Computed values

When the (110) facet of HfPtSi (hafnium platinum silicide) in Pnma, orthorhombic (5.0 Å film) is calculated with DFT-r2SCAN, the work function is 4.39 eV. When a neutral Se vacancy defect (site 1 of 2) in Ge₆S₃Se₂Te in P3m1, trigonal (36-atom cell, from the pure elements) is calculated with DFT-PBEsol, the formation energy is 2.48 eV. When the (0001) dhcp silver surface (16.3 Å film) is calculated with DFT (LDA), the surface energy is 1.16 J/m². As measured, Ag (Fm-3m) has a mean surface energy of 1.14 J/m² (crystal-vapour). When Sr₂SnSbP₂ in P4mm, tetragonal is calculated with DFT-PBE, the bulk modulus is 43 GPa. We ran r²SCAN+D3(BJ) on Ga₄TeSe₂S in P3m1, trigonal and found that its lattice constant a is 3.794 Å and its lattice constant c is 16.12 Å. We ran DFT-PBE on the (0001) facet of VAlO₃ (vanadium aluminum oxide) in R3̄, rhombohedral (4.5 Å film) and found that its magnetic moment is 0.40 μB per atom. We ran DFT-PBE on S substituting for C (site 2 of 2) in W2C in P-31m (1 in 9) and found that its density of states within about 0.4 eV of the Fermi level is 0.581 states/eV per atom. We ran DFT (LDA) on the (100) surface of AgCuS in Cmcm (3.9 Å film) (remark: doubtful: it includes the strain energy of another functional's geometry) and found that its surface energy is 0.65 J/m².